Q: What does ωB97M-V without VV10//ωB97X-D3(BJ) give for gaseous Mo(CO)4(PH3) (name: tetracarbonyl(phosphine)molybdenum) (remark: not checked against measurements)?
A: The α_iso (static, electronic) is 20.7 Å³.

Q: What does ωB97M-V/SMD//B3LYP-D4 give for the aqueous reaction HF + SiF3(CH(SiH3)2) → SiF4 + SiH3(CH2SiH3) (undissociated molecules at 1 mol/L in pure water, no explicit solvent) (remark: checked against only a few measurements; the continuum hydrates HF too weakly)?
A: The Gibbs free energy of reaction at 25 °C is -94.7 kJ mol⁻¹ and the Δ_rE (electronic) is -87.6 kJ mol⁻¹.

Q: What does CCSD(T) with measured sublimation enthalpies give for the reaction Ru(cymene)(tmm)(g) + 19 O2(g) → Ru(s) + 14 CO2(g) + 10 H2O(g) (cymene: p-cymene, tmm: trimethylenemethane)?
A: The reaction enthalpy at 298 K is -84.39 eV.

Q: What does r²SCAN on r²SCAN+rVV10 geometries give for a C atom (in C2H6Al; bonded to 3 H and Al; one of 2 alike) of reacted AlMe3 (split into C2H6Al (on O) and CH3 (on Si)) on amorphous SiO₂ with 4.1 Si-CH₃ groups/nm² (coverage 0.69 per nm²) (remark: one small patch, and a learned potential made the glass; other products may be lower)?
A: The ground-state QTAIM charge of C is -0.65 e, the C Bader charge (core-hole state, incl. hole charge) is -1.37 e, the Bader electrons gained by the adsorbate upon core-hole creation (overestimates the charge transfer) is 0.10 and the range of initial-state C 1s core-level shifts among like atoms (max − min) is 0.16 eV.